[DD-r2SCAN] α-Al2O3 (R-3c), Pd on Al's site, in its lowest form at each charge (remark: not checked against measurements): (+1/0) charge transition level above the VBM = 3.76 eV, pressure coefficient of the (+1/0) charge transition level with respect to the valence band edge = 14 meV/GPa, pressure coefficient of E_C − ε(+1/0) = 37 meV/GPa